crystal, symmetry, system, method, remark, ionization potential [eV]
Li2Ba2ThS5, C2/m, (10-1) slab, r2SCAN+rVV10, -, 5.3
LiNbN2, Pnma, (010) slab, r2SCAN meta-GGA, -, 5.4
Ca(IO3)2·H2O, P21/c, (100) surface, r2SCAN meta-GGA, -, 6.6
Ba2BiTaO6, C2/m, (111) surface, r2SCAN meta-GGA, -, 5.6
Tl2CdGeS4, I-42m, (110) slab, r2SCAN meta-GGA, -, 5.0
defect chalcopyrite CdGa2S4, -, (110) slab, r2SCAN meta-GGA, -, 6.4
Mg2CdO3, P-3m1, (10-12) slab, r2SCAN+rVV10, -, 5.3
CdBeO2, I-42d, (110) slab, r2SCAN meta-GGA, -, 6.1
Zn2ZrO4, C2/m, (100) surface, r2SCAN meta-GGA, -, 6.3
Sr2Sc2(B2O5)(BO3)2, P-1, (102) slab, r2SCAN meta-GGA, -, 5.8
Ba5Bi2O2, Ima2, (100) surface, r2SCAN meta-GGA, -, 1.9
DySiO, R-3m, (0001) slab, r2SCAN+rVV10, 4f levels left out, 3.3